## In3GaSe3S (P3m1, #156)
r2SCAN+rVV10 results
effective mass of electrons: 0.13 m_0